Relaxed structures from a DFT study of these cases:
- the etch step (*Si)(*SiF)2SiF + Cl2(g) → (*Si)(*SiF)SiClF + *SiClF (Cl2 breaking the Si-Si chain bond) on Si(110), with one F on each top Si atom
- the etch step Cl2(g) → Cl (on a further Si and its neighbour Si) + Cl (on the site's own Si), with the surface's Si-Si parted (the first reaction of Cl2 near the Si-Si chain bond of (*Si)(*SiF)2SiF) on Si(110), with one F on each top Si atom

They can include metastable forms, forms that only their symmetry keeps from distorting, and reference structures, such as a clean host or a free molecule. Many lattices were held, and may come from another functional. Learned potentials proposed many of the starting structures, and made any amorphous part.

A slab (2 Cl, 12 F, 12 H and 60 Si atoms), relaxed in r2SCAN+rVV10 with the first 24 atoms held:
86
Lattice="11.531 0 0 0 10.8715 0 0 0 25" pbc="T T F"
H 0 0.874 6
H 3.844 0.874 6
H 7.687 0.874 6
H 1.922 3.203 6
H 5.766 3.203 6
H 9.609 3.203 6
H 0 6.309 6
H 3.844 6.309 6
H 7.687 6.309 6
H 1.922 8.639 6
H 5.766 8.639 6
H 9.609 8.639 6
Si 0 0 7.214
Si 3.844 0 7.214
Si 7.687 0 7.214
Si 1.922 4.077 7.214
Si 5.766 4.077 7.214
Si 9.609 4.077 7.214
Si 0 5.436 7.214
Si 3.844 5.436 7.214
Si 7.687 5.436 7.214
Si 1.922 9.513 7.214
Si 5.766 9.513 7.214
Si 9.609 9.513 7.214
Si 0 1.357 9.127
Si 3.843 1.358 9.127
Si 7.687 1.358 9.127
Si 1.922 2.716 9.127
Si 5.765 2.714 9.121
Si 9.61 2.715 9.126
Si 0 6.797 9.126
Si 3.843 6.797 9.125
Si 7.688 6.799 9.121
Si 1.922 8.155 9.128
Si 5.765 8.154 9.127
Si 9.61 8.156 9.128
Si 3.846 0 11.047
Si 7.686 0 11.047
Si 1.923 4.08 11.041
Si 5.766 4.081 11.029
Si 9.609 4.078 11.041
Si -0.001 5.432 11.041
Si 3.844 5.435 11.04
Si 7.688 5.432 11.029
Si 1.924 9.515 11.045
Si 5.766 9.513 11.046
Si 9.607 9.512 11.049
Si 11.53 10.867 11.044
Si 0.002 1.359 12.958
Si 3.853 1.366 12.964
Si 7.683 1.361 12.965
Si 1.924 2.724 12.959
Si 5.771 2.745 12.955
Si 9.609 2.724 12.962
Si -0.001 6.787 12.96
Si 3.847 6.787 12.962
Si 7.684 6.773 12.953
Si 9.604 8.147 12.966
Si 1.923 8.151 12.959
Si 5.77 8.153 12.964
Si 1.922 4.082 14.886
Si 5.764 4.086 14.902
Si 9.613 4.08 14.892
Si 0.001 5.427 14.886
Si 3.841 5.43 14.894
Si 7.695 5.431 14.896
Si 1.922 9.518 14.877
Si 5.766 9.52 14.889
Si 9.612 9.52 14.884
Si 0.002 10.864 14.877
Si 3.843 10.863 14.883
Si 7.689 10.864 14.889
F 5.732 3.024 16.105
F 7.746 6.487 16.103
F 0.004 0.936 16.176
F 3.825 0.921 16.191
F 7.703 0.937 16.187
F 1.923 3.128 16.177
F 9.639 3.113 16.176
F -0.001 6.382 16.178
F 3.803 6.405 16.172
F 1.922 8.577 16.178
F 5.754 8.571 16.184
F 9.631 8.593 16.194
Cl 5.838 5.319 18.289
Cl 7.528 4.273 18.378

A slab (2 Cl, 12 F, 12 H and 60 Si atoms), relaxed in r2SCAN+rVV10 with the first 24 atoms held:
86
Lattice="11.531 0 0 0 10.8715 0 0 0 25" pbc="T T F"
H 0 0.874 6
H 3.844 0.874 6
H 7.687 0.874 6
H 1.922 3.203 6
H 5.766 3.203 6
H 9.609 3.203 6
H 0 6.309 6
H 3.844 6.309 6
H 7.687 6.309 6
H 1.922 8.639 6
H 5.766 8.639 6
H 9.609 8.639 6
Si 0 0 7.214
Si 3.844 0 7.214
Si 7.687 0 7.214
Si 1.922 4.077 7.214
Si 5.766 4.077 7.214
Si 9.609 4.077 7.214
Si 0 5.436 7.214
Si 3.844 5.436 7.214
Si 7.687 5.436 7.214
Si 1.922 9.513 7.214
Si 5.766 9.513 7.214
Si 9.609 9.513 7.214
Si -0.001 1.357 9.127
Si 3.843 1.358 9.127
Si 7.687 1.358 9.127
Si 1.922 2.716 9.126
Si 5.765 2.714 9.121
Si 9.609 2.716 9.126
Si 0 6.796 9.127
Si 3.843 6.798 9.125
Si 7.688 6.799 9.122
Si 1.921 8.155 9.127
Si 5.765 8.154 9.127
Si 9.609 8.156 9.128
Si 3.846 0 11.048
Si 7.685 -0.001 11.047
Si 1.922 4.08 11.041
Si 5.765 4.081 11.028
Si 9.608 4.078 11.041
Si 3.844 5.435 11.039
Si 7.687 5.433 11.031
Si 11.53 5.432 11.041
Si 1.923 9.515 11.044
Si 5.766 9.513 11.046
Si 9.606 9.512 11.049
Si 11.529 10.867 11.044
Si 0.001 1.359 12.958
Si 3.851 1.364 12.965
Si 7.682 1.361 12.965
Si 1.924 2.723 12.959
Si 5.769 2.743 12.951
Si 9.608 2.723 12.962
Si 3.846 6.787 12.961
Si 7.682 6.773 12.957
Si 11.529 6.787 12.96
Si 9.603 8.147 12.966
Si 1.921 8.151 12.959
Si 5.768 8.153 12.964
Si 1.921 4.083 14.885
Si 5.762 4.083 14.896
Si 9.612 4.078 14.893
Si -0.001 5.426 14.886
Si 3.84 5.43 14.892
Si 7.693 5.426 14.898
Si 1.92 9.519 14.877
Si 5.766 9.52 14.89
Si 9.611 9.52 14.884
Si 0 10.865 14.877
Si 3.842 10.862 14.885
Si 7.688 10.864 14.889
F 5.726 3.017 16.096
F 7.741 6.471 16.115
F 0.002 0.937 16.176
F 3.821 0.919 16.193
F 7.704 0.936 16.188
F 1.922 3.129 16.177
F 9.638 3.112 16.177
F 3.806 6.405 16.17
F 11.529 6.38 16.178
F 1.916 8.577 16.177
F 5.758 8.569 16.184
F 9.626 8.59 16.192
Cl 5.817 5.296 18.279
Cl 7.493 4.233 18.399

A slab (2 Cl, 12 F, 12 H and 60 Si atoms), relaxed in r2SCAN+rVV10 with the first 24 atoms held:
86
Lattice="11.531 0 0 0 10.8715 0 0 0 25" pbc="T T F"
H 0 0.874 6
H 3.844 0.874 6
H 7.687 0.874 6
H 1.922 3.203 6
H 5.766 3.203 6
H 9.609 3.203 6
H 0 6.309 6
H 3.844 6.309 6
H 7.687 6.309 6
H 1.922 8.639 6
H 5.766 8.639 6
H 9.609 8.639 6
Si 0 0 7.214
Si 3.844 0 7.214
Si 7.687 0 7.214
Si 1.922 4.077 7.214
Si 5.766 4.077 7.214
Si 9.609 4.077 7.214
Si 0 5.436 7.214
Si 3.844 5.436 7.214
Si 7.687 5.436 7.214
Si 1.922 9.513 7.214
Si 5.766 9.513 7.214
Si 9.609 9.513 7.214
Si 0.005 1.368 9.113
Si 3.848 1.352 9.134
Si 7.683 1.354 9.134
Si 1.931 2.717 9.12
Si 5.767 2.717 9.13
Si 9.603 2.71 9.123
Si 3.851 6.802 9.123
Si 7.685 6.796 9.13
Si 11.523 6.797 9.119
Si 1.918 8.145 9.113
Si 5.77 8.16 9.134
Si 9.605 8.16 9.134
Si 0.008 0.011 11.02
Si 1.931 4.094 11.02
Si 9.599 4.077 11.032
Si 3.853 5.436 11.034
Si 7.687 5.434 11.049
Si 11.522 5.419 11.019
Si 1.915 9.502 11.021
Si 9.617 9.541 11.044
Si 3.837 10.844 11.045
Si 7.684 0.006 11.066
Si 5.763 4.076 11.052
Si 5.77 9.508 11.066
Si 0.015 1.417 12.898
Si 1.948 2.74 12.923
Si 5.741 2.682 12.94
Si 7.709 6.828 12.935
Si 11.505 6.775 12.92
Si 1.908 8.098 12.9
Si 3.812 1.312 12.969
Si 7.68 1.359 13
Si 9.588 2.734 12.956
Si 3.864 6.78 12.957
Si 5.774 8.153 12.998
Si 9.639 8.197 12.965
Si 0.058 0.061 14.784
Si 1.896 4.095 14.838
Si 0.013 5.423 14.837
Si 1.866 9.452 14.788
Si 9.639 4.032 14.912
Si 3.805 5.482 14.914
Si 5.745 9.561 14.894
Si 9.689 9.614 14.873
Si 3.769 10.767 14.88
Si 7.713 10.82 14.894
Si 5.244 3.624 15.045
Si 8.193 5.882 15.04
F 4.1 2.6 15.551
F 9.322 6.914 15.558
F 0.119 0.96 16.111
F 1.795 8.552 16.113
F 9.695 3.059 16.181
F 1.718 3.238 16.182
F 0.186 6.284 16.179
F 3.748 6.456 16.182
F 7.823 0.671 16.323
F 5.641 8.834 16.321
F 3.64 0.419 16.392
Cl 6.665 3.188 16.434
Cl 6.759 6.297 16.422
F 9.827 9.091 16.385

A slab (2 Cl, 12 F, 12 H and 60 Si atoms), relaxed in r2SCAN+rVV10 with the first 24 atoms held:
86
Lattice="11.531 0 0 0 10.8715 0 0 0 27.5" pbc="T T F"
H 0 0.874 6
H 3.844 0.874 6
H 7.687 0.874 6
H 1.922 3.203 6
H 5.766 3.203 6
H 9.609 3.203 6
H 0 6.309 6
H 3.844 6.309 6
H 7.687 6.309 6
H 1.922 8.639 6
H 5.766 8.639 6
H 9.609 8.639 6
Si 0 0 7.214
Si 3.844 0 7.214
Si 7.687 0 7.214
Si 1.922 4.077 7.214
Si 5.766 4.077 7.214
Si 9.609 4.077 7.214
Si 0 5.436 7.214
Si 3.844 5.436 7.214
Si 7.687 5.436 7.214
Si 1.922 9.513 7.214
Si 5.766 9.513 7.214
Si 9.609 9.513 7.214
Si 3.845 1.355 9.125
Si 7.682 1.356 9.124
Si 11.527 1.355 9.137
Si 1.92 2.708 9.119
Si 5.763 2.715 9.121
Si 9.606 2.715 9.127
Si 0.004 6.8 9.12
Si 3.847 6.804 9.12
Si 7.691 6.797 9.128
Si 1.922 8.158 9.125
Si 5.77 8.157 9.137
Si 9.615 8.158 9.126
Si 1.926 4.08 11.02
Si 5.761 4.079 11.033
Si 9.616 4.085 11.037
Si 0.005 5.435 11.03
Si 3.839 5.434 11.025
Si 7.682 5.429 11.04
Si 1.919 9.522 11.038
Si 9.613 9.522 11.04
Si 3.85 10.86 11.039
Si 7.685 10.861 11.036
Si 0.006 0.017 11.079
Si 5.763 9.493 11.081
Si 7.726 1.379 12.923
Si 5.783 2.707 12.938
Si 1.985 2.754 12.946
Si 11.516 6.804 12.936
Si 9.576 8.136 12.932
Si 3.865 1.34 12.956
Si 0.044 1.372 13.027
Si 9.646 2.739 12.959
Si 3.783 6.76 12.955
Si 7.654 6.772 12.966
Si 5.727 8.139 13.031
Si 1.902 8.171 12.955
Si 7.724 0.033 14.834
Si 9.59 9.489 14.843
Si 3.843 0.003 14.902
Si 5.786 4.021 14.88
Si 9.615 4.095 14.888
Si 7.678 5.408 14.893
Si 11.505 5.477 14.87
Si 1.938 9.504 14.902
Si 5.801 9.58 14.933
Si 11.517 10.812 14.934
Si 1.789 4.003 14.973
Si 4.007 5.536 14.999
F 4.528 6.834 15.807
F 1.411 2.72 15.869
F 7.765 0.982 16.127
F 11.51 6.443 16.148
F 1.993 8.493 16.149
F 9.545 8.543 16.138
F 3.799 0.996 16.162
F 5.776 3.052 16.156
F 9.669 3.141 16.174
F 7.636 6.361 16.18
F 11.38 0.726 16.319
F 5.962 8.843 16.342
Cl 2.861 4.905 16.863
Cl 2.928 5.165 19.152

A slab (2 Cl, 12 F, 12 H and 60 Si atoms), relaxed in r2SCAN+rVV10 with the first 24 atoms held:
86
Lattice="11.531 0 0 0 10.8715 0 0 0 27.5" pbc="T T F"
H 0 0.874 6
H 3.844 0.874 6
H 7.687 0.874 6
H 1.922 3.203 6
H 5.766 3.203 6
H 9.609 3.203 6
H 0 6.309 6
H 3.844 6.309 6
H 7.687 6.309 6
H 1.922 8.639 6
H 5.766 8.639 6
H 9.609 8.639 6
Si 0 0 7.214
Si 3.844 0 7.214
Si 7.687 0 7.214
Si 1.922 4.077 7.214
Si 5.766 4.077 7.214
Si 9.609 4.077 7.214
Si 0 5.436 7.214
Si 3.844 5.436 7.214
Si 7.687 5.436 7.214
Si 1.922 9.513 7.214
Si 5.766 9.513 7.214
Si 9.609 9.513 7.214
Si 3.846 1.355 9.125
Si 7.684 1.357 9.122
Si 11.528 1.356 9.137
Si 1.921 2.709 9.12
Si 5.763 2.716 9.121
Si 9.608 2.716 9.127
Si 0.006 6.8 9.12
Si 3.848 6.803 9.122
Si 7.692 6.797 9.128
Si 1.924 8.158 9.124
Si 5.771 8.157 9.137
Si 9.617 8.157 9.125
Si 1.929 4.08 11.022
Si 5.762 4.08 11.033
Si 9.62 4.087 11.037
Si 0.009 5.437 11.03
Si 3.841 5.436 11.03
Si 7.684 5.429 11.042
Si 1.921 9.523 11.036
Si 9.615 9.521 11.039
Si 3.852 10.86 11.038
Si 7.688 10.861 11.032
Si 0.008 0.017 11.078
Si 5.766 9.495 11.079
Si 7.733 1.381 12.916
Si 5.788 2.705 12.935
Si 1.989 2.752 12.948
Si 11.518 6.805 12.936
Si 9.579 8.137 12.933
Si 3.87 1.339 12.957
Si 0.048 1.37 13.028
Si 9.652 2.739 12.957
Si 3.786 6.766 12.96
Si 7.656 6.773 12.967
Si 5.732 8.145 13.031
Si 1.903 8.174 12.954
Si 7.732 0.041 14.828
Si 9.594 9.49 14.844
Si 3.848 0.003 14.904
Si 5.794 4.017 14.877
Si 9.618 4.092 14.886
Si 7.683 5.409 14.894
Si 11.506 5.476 14.869
Si 1.945 9.502 14.902
Si 5.812 9.589 14.931
Si 11.523 10.81 14.937
Si 1.791 4.003 14.971
Si 4.033 5.552 15.007
F 4.599 6.841 15.799
F 1.424 2.736 15.892
F 7.774 0.992 16.119
F 11.513 6.442 16.149
F 2.008 8.482 16.142
F 9.545 8.545 16.139
F 3.798 0.998 16.163
F 5.782 3.047 16.153
F 9.675 3.138 16.173
F 7.648 6.361 16.182
F 11.388 0.731 16.319
F 5.989 8.86 16.342
Cl 2.888 4.953 16.837
Cl 3.109 5.321 19.117

A slab (2 Cl, 12 F, 12 H and 60 Si atoms), relaxed in r2SCAN+rVV10 with the first 24 atoms held:
86
Lattice="11.531 0 0 0 10.8715 0 0 0 27.5" pbc="T T F"
H 0 0.874 6
H 3.844 0.874 6
H 7.687 0.874 6
H 1.922 3.203 6
H 5.766 3.203 6
H 9.609 3.203 6
H 0 6.309 6
H 3.844 6.309 6
H 7.687 6.309 6
H 1.922 8.639 6
H 5.766 8.639 6
H 9.609 8.639 6
Si 0 0 7.214
Si 3.844 0 7.214
Si 7.687 0 7.214
Si 1.922 4.077 7.214
Si 5.766 4.077 7.214
Si 9.609 4.077 7.214
Si 0 5.436 7.214
Si 3.844 5.436 7.214
Si 7.687 5.436 7.214
Si 1.922 9.513 7.214
Si 5.766 9.513 7.214
Si 9.609 9.513 7.214
Si 0.001 1.353 9.142
Si 3.844 1.353 9.128
Si 7.678 1.357 9.121
Si 1.924 2.712 9.131
Si 5.759 2.712 9.117
Si 9.606 2.709 9.122
Si 0.007 6.803 9.117
Si 3.845 6.8 9.128
Si 7.689 6.805 9.112
Si 1.927 8.16 9.126
Si 5.766 8.161 9.14
Si 9.614 8.159 9.122
Si 7.678 0.011 11.045
Si 1.933 4.082 11.048
Si 5.767 4.061 11.032
Si 9.606 4.081 11.026
Si 0 5.417 11.011
Si 3.863 5.426 11.036
Si 7.667 5.423 11
Si 1.936 9.518 11.046
Si 9.595 9.527 11.032
Si 3.852 0.014 11.061
Si 5.76 9.516 11.073
Si 0.004 10.866 11.076
Si 7.681 1.412 12.927
Si 1.991 2.687 12.945
Si 9.632 2.723 12.939
Si 7.624 6.755 12.916
Si 11.499 6.813 12.884
Si 1.914 8.13 12.946
Si 9.546 8.111 12.896
Si 0.022 1.343 13.023
Si 3.94 1.374 12.984
Si 5.803 2.839 13.028
Si 3.837 6.765 12.965
Si 5.748 8.195 13.039
Si 7.752 0.054 14.833
Si 9.524 4.099 14.838
Si 11.37 5.509 14.8
Si 9.57 9.453 14.797
Si 3.807 0.01 14.908
Si 1.429 3.834 14.914
Si 7.625 5.432 14.858
Si 1.938 9.468 14.863
Si 11.501 10.746 14.903
Si 4.37 5.627 14.985
Si 5.808 9.641 14.972
Si 5.887 3.906 15.261
F 5.709 2.326 15.664
F 0.961 2.691 15.92
F 7.776 6.538 16.013
F 4.571 6.873 15.957
F 11.49 6.415 16.117
F 2.001 8.483 16.136
F 9.578 8.569 16.135
F 3.544 0.939 16.195
F 7.943 0.929 16.163
F 9.611 3.188 16.156
F 11.343 0.547 16.348
Cl 2.765 4.77 16.345
F 5.976 8.896 16.377
Cl 6.035 4.395 17.358

A slab (2 Cl, 12 F, 12 H and 60 Si atoms), relaxed in r2SCAN+rVV10 with the first 24 atoms held:
86
Lattice="11.531 0 0 0 10.8715 0 0 0 27.5" pbc="T T F"
H 0 0.874 6
H 3.844 0.874 6
H 7.687 0.874 6
H 1.922 3.203 6
H 5.766 3.203 6
H 9.609 3.203 6
H 0 6.309 6
H 3.844 6.309 6
H 7.687 6.309 6
H 1.922 8.639 6
H 5.766 8.639 6
H 9.609 8.639 6
Si 0 0 7.214
Si 3.844 0 7.214
Si 7.687 0 7.214
Si 1.922 4.077 7.214
Si 5.766 4.077 7.214
Si 9.609 4.077 7.214
Si 0 5.436 7.214
Si 3.844 5.436 7.214
Si 7.687 5.436 7.214
Si 1.922 9.513 7.214
Si 5.766 9.513 7.214
Si 9.609 9.513 7.214
Si 0 1.357 9.126
Si 3.843 1.357 9.128
Si 7.688 1.357 9.127
Si 1.922 2.716 9.127
Si 5.765 2.713 9.12
Si 9.61 2.715 9.125
Si 0 6.797 9.126
Si 3.843 6.798 9.125
Si 7.688 6.8 9.12
Si 1.922 8.156 9.127
Si 5.766 8.156 9.127
Si 9.61 8.156 9.128
Si 3.847 0.001 11.049
Si 7.687 0 11.048
Si 1.923 4.081 11.04
Si 5.765 4.082 11.025
Si 9.609 4.078 11.039
Si 0 5.433 11.041
Si 3.845 5.436 11.039
Si 7.687 5.432 11.025
Si 1.924 9.517 11.044
Si 5.767 9.514 11.047
Si 9.608 9.513 11.049
Si -0.001 10.869 11.045
Si 7.683 6.771 12.949
Si 0.001 1.362 12.958
Si 3.852 1.367 12.967
Si 7.682 1.363 12.965
Si 1.925 2.726 12.96
Si 5.77 2.747 12.951
Si 9.608 2.725 12.961
Si 3.847 6.787 12.962
Si 11.529 6.787 12.961
Si 9.603 8.146 12.965
Si 1.922 8.151 12.957
Si 5.77 8.153 12.966
Si 1.922 4.085 14.887
Si 5.763 4.088 14.896
Si 9.612 4.081 14.892
Si 0 5.428 14.888
Si 3.84 5.432 14.895
Si 7.694 5.43 14.893
Si 1.922 9.52 14.874
Si 5.766 9.52 14.891
Si 9.611 9.521 14.882
Si 0.002 10.865 14.875
Si 3.844 10.864 14.886
Si 7.688 10.865 14.889
F 5.728 3.021 16.095
F 7.742 6.492 16.095
F 0.002 0.933 16.177
F 3.823 0.918 16.197
F 7.704 0.936 16.189
F 1.924 3.131 16.179
F 9.637 3.115 16.177
F 3.807 6.404 16.176
F 11.528 6.38 16.181
F 1.919 8.578 16.175
F 5.753 8.574 16.189
F 9.629 8.595 16.193
Cl 5.853 5.314 18.298
Cl 7.543 4.268 18.354

A slab (2 Cl, 12 F, 12 H and 60 Si atoms), relaxed in r2SCAN+rVV10 with the first 24 atoms held:
86
Lattice="11.531 0 0 0 10.8715 0 0 0 27.5" pbc="T T F"
H 0 0.874 6
H 3.844 0.874 6
H 7.687 0.874 6
H 1.922 3.203 6
H 5.766 3.203 6
H 9.609 3.203 6
H 0 6.309 6
H 3.844 6.309 6
H 7.687 6.309 6
H 1.922 8.639 6
H 5.766 8.639 6
H 9.609 8.639 6
Si 0 0 7.214
Si 3.844 0 7.214
Si 7.687 0 7.214
Si 1.922 4.077 7.214
Si 5.766 4.077 7.214
Si 9.609 4.077 7.214
Si 0 5.436 7.214
Si 3.844 5.436 7.214
Si 7.687 5.436 7.214
Si 1.922 9.513 7.214
Si 5.766 9.513 7.214
Si 9.609 9.513 7.214
Si 0 1.357 9.127
Si 3.844 1.358 9.127
Si 7.688 1.357 9.128
Si 1.921 2.715 9.126
Si 5.766 2.714 9.12
Si 9.61 2.716 9.127
Si 0 6.796 9.126
Si 3.843 6.799 9.121
Si 7.688 6.798 9.125
Si 1.921 8.156 9.128
Si 5.765 8.156 9.127
Si 9.61 8.155 9.127
Si 3.845 -0.001 11.047
Si 7.685 0 11.049
Si 1.923 4.078 11.04
Si 5.765 4.082 11.026
Si 9.608 4.081 11.041
Si 0.001 5.433 11.041
Si 3.844 5.432 11.029
Si 7.686 5.435 11.039
Si 1.925 9.512 11.049
Si 5.764 9.513 11.049
Si 9.608 9.517 11.043
Si 0.002 10.869 11.046
Si 5.762 2.742 12.949
Si 0 1.361 12.961
Si 3.848 1.361 12.965
Si 7.681 1.365 12.965
Si 1.924 2.725 12.963
Si 9.608 2.726 12.959
Si 0.002 6.79 12.96
Si 3.848 6.768 12.957
Si 7.685 6.788 12.962
Si 1.931 8.148 12.966
Si 5.761 8.152 12.969
Si 9.609 8.152 12.956
Si 1.916 4.082 14.895
Si 5.774 4.078 14.894
Si 9.609 4.086 14.886
Si 3.841 5.422 14.902
Si 7.69 5.431 14.892
Si 11.53 5.431 14.887
Si 1.922 9.522 14.886
Si 5.766 9.521 14.893
Si 9.609 9.518 14.876
Si 3.844 10.867 14.891
Si 7.689 10.864 14.885
Si 11.529 10.863 14.88
F 5.827 3.012 16.092
F 3.807 6.482 16.106
F 3.832 0.942 16.188
F 7.71 0.918 16.195
F 11.523 0.93 16.183
F 1.877 3.111 16.175
F 9.607 3.132 16.177
F 0 6.383 16.18
F 7.713 6.398 16.177
F 1.907 8.591 16.192
F 5.777 8.576 16.191
F 9.608 8.573 16.174
Cl 3.956 4.191 18.289
Cl 5.645 5.239 18.339

A slab (2 Cl, 12 F, 12 H and 60 Si atoms), relaxed in r2SCAN+rVV10 with the first 24 atoms held:
86
Lattice="11.531 0 0 0 10.8715 0 0 0 25" pbc="T T F"
H 0 0.874 6
H 3.844 0.874 6
H 7.687 0.874 6
H 1.922 3.203 6
H 5.766 3.203 6
H 9.609 3.203 6
H 0 6.309 6
H 3.844 6.309 6
H 7.687 6.309 6
H 1.922 8.639 6
H 5.766 8.639 6
H 9.609 8.639 6
Si 0 0 7.214
Si 3.844 0 7.214
Si 7.687 0 7.214
Si 1.922 4.077 7.214
Si 5.766 4.077 7.214
Si 9.609 4.077 7.214
Si 0 5.436 7.214
Si 3.844 5.436 7.214
Si 7.687 5.436 7.214
Si 1.922 9.513 7.214
Si 5.766 9.513 7.214
Si 9.609 9.513 7.214
Si 0.019 1.385 9.098
Si 3.854 1.358 9.144
Si 7.673 1.363 9.125
Si 1.94 2.725 9.123
Si 9.604 2.706 9.114
Si 3.848 6.783 9.133
Si 7.677 6.787 9.135
Si 11.526 6.791 9.119
Si 1.922 8.138 9.112
Si 5.759 8.151 9.123
Si 9.603 8.151 9.122
Si 5.769 2.739 9.163
Si 0.03 0.03 10.994
Si 7.659 0.005 11.041
Si 9.597 4.066 11.022
Si 11.524 5.406 11.016
Si 1.919 9.501 11.013
Si 5.748 9.503 11.041
Si 9.629 9.599 10.973
Si 1.93 4.07 11.05
Si 5.765 4.061 11.138
Si 3.848 5.417 11.052
Si 7.699 5.436 11.069
Si 3.826 10.859 11.067
Si 0.003 1.391 12.902
Si 9.567 2.685 12.918
Si 11.518 6.804 12.888
Si 7.849 6.949 12.871
Si 1.936 8.103 12.897
Si 5.799 8.111 12.932
Si 9.719 8.299 12.885
Si 3.794 1.271 13.047
Si 7.648 1.323 12.991
Si 1.919 2.733 12.985
Si 3.858 6.741 12.983
Si 5.705 2.661 13.065
F 6.335 5.42 14.697
Si 0.058 0.055 14.808
Si 9.504 4.031 14.822
Si 11.353 5.469 14.799
Si 1.855 9.422 14.817
Si 1.701 4.134 14.887
Si 3.634 5.43 14.944
Si 7.936 5.722 14.851
Si 5.783 9.433 14.858
Si 9.693 9.604 14.851
Si 7.689 10.796 14.894
Si 3.808 10.662 14.952
Si 5.078 3.602 15.172
F 3.994 2.489 15.63
F 0.112 0.976 16.119
F 9.553 3.121 16.138
F 11.353 6.373 16.125
F 1.718 8.469 16.1
F 5.784 8.47 16.145
F 7.678 0.811 16.233
F 1.56 3.286 16.241
F 3.739 6.43 16.192
F 9.871 8.739 16.189
F 3.763 0.267 16.485
Cl 6.383 3.474 16.743
Cl 8.103 6.584 16.67
